Q: What does EAM (force field) give for FeCo$_{3}$ (P$\bar{3}$m1)?
A: The c$_{44}$ is 48.01 GPa, the Poisson's ratio ν$_{H}$ in the Hill approximation is 0.358, the longitudinal wave velocity of the polycrystalline aggregate is 5.214 km/s, the speed of sound (shear waves, polycrystal) is 2.450 km/s and the Debye temperature Θ$_{D}$ from the average sound velocity is 367.0 K.

Q: What does PET-OMat-S (machine-learned potential) give for Bi$_{2}$Ca$_{2}$Ba (P$\bar{3}$m1)?
A: The c$_{44}$ is 19.33 GPa.

Task: estimate the PET-OMat-S (machine-learned potential) result for ordered Si$_{0.5}$Sn$_{0.5}$ (P$\bar{6}$m2).
Answer: c$_{44}$ 28.93 GPa, Poisson's ratio ν$_{H}$ in the Hill approximation 0.230, Vickers hardness H$_{V}$ from an empirical formula 5.230 GPa, longitudinal wave velocity of the polycrystalline aggregate 4.756 km/s, speed of sound (shear waves, polycrystal) 2.817 km/s and Debye temperature Θ$_{D}$ from the average sound velocity 306.2 K

Task: estimate the PBEsol result for Al$_{2}$PBi (P3m1).
Answer: c$_{44}$ 24.53 GPa